Calculated properties

We ran r²SCAN on a (010)-oriented surface of Pd2Y7Se2 in Imm2, #44 (top layer a half-occupied layer of YSe2, then Y) and found that its work function φ is 3.28 eV. When a (10-10)-oriented surface of FeTb6Sb2 in P-62m, #189 (top layer Tb, then Sb) is calculated with r2SCAN+rVV10, the work function φ is 3.16 eV. We ran r²SCAN on a (001)-oriented surface of Rh3Ni3Hf2 in Pmmm, #47 (top layer HfNi, then NiRh) and found that its work function φ is 4.09 eV. When a (100)-oriented surface of FeMn2B2 in P4/mbm, #127 (top layer B, then Mn) is calculated with r²SCAN, the work function φ is 4.72 eV. We ran r²SCAN on a (110)-oriented surface of fluorite-type In2Pt (top layer a half-occupied layer of In2Pt, then In2Pt) and found that its work function φ is 4.27 eV. When a (01-11)-oriented surface of hexagonal Sb2Te in P-3m1, #164 (top layer Te, then Sb) is calculated with r2SCAN+rVV10, the work function φ is 4.28 eV. When a (101)-oriented surface of orthorhombic CoMnGe (top layer Ge, then Mn) is calculated with r²SCAN, the work function φ is 4.36 eV. We ran r²SCAN on a (110)-oriented surface of AlNd2Ge6 in C2/m, #12 (top layer Ge, then Nd) and found that its work function φ is 3.75 eV. When a (010)-oriented surface of Al2Fe in Fddd, #70 (top layer Al, then Fe) is calculated with r²SCAN, the work function φ is 4.74 eV. We ran r²SCAN on a (311)-oriented surface of Rh2Eu in Fd-3m, #227 (top layer a half-occupied layer of Rh, then Eu) and found that its work function φ is 3.41 eV. When a (110)-oriented surface of Tl3Pr5 in I4/mcm, #140 (top layer a half-occupied layer of Pr, then Pr2Tl2) is calculated with r²SCAN, the work function φ is 3.13 eV. When the (001) surface of Y6Si2TeSe3 in C2/m (ending in half a plane of Te over Y) is calculated with r2SCAN+rVV10, the work function φ is 3.42 eV. When the (11-1) surface of Tb16B4Br23 in C2/m (ending in Br (out of 3 Br) over Br, Br and Tb) is calculated with r2SCAN+rVV10, the work function φ is 4.16 eV. When a (031)-oriented surface of V2AuS4 in Imm2, #44 (top layer V, then S and S) is calculated with r²SCAN, the work function φ is 5.51 eV. When a (10-11)-oriented surface of Al13Fe3 in R3c, #161 (top layer Al, then FeAl3) is calculated with r²SCAN, the work function φ is 4.40 eV. When a (001)-oriented surface of RuZnSr2O6 in C2/m, #12 (top layer Zn, then O) is calculated with r²SCAN, the work function φ is 3.97 eV.